Calculated properties

rock-salt calcia (No. 225) by r2SCAN -> lattice constant a 4.809 Å, density 3.349 g/cm³, mean distance to the nearest neighbour 2.405 Å; vs lab value: a = 4.81 Å (cubic, powder, 298 K, X-ray diffraction), density 3.35 g/cm³ (theoretical (fully dense))
W3Mo5N8 (No. 187), uniaxial strain ∥ [0001]: +1.5% by PET-OMAD-S (machine-learned potential) -> volume 10 Å³/atom
Mg4GeSnO8 (P3m1) by rigid-ion Morse (force field) -> volume 12 Å³/atom
InScAsI (No. 187) by rev-vdW-DF2 -> energy of formation -0.7 eV/atom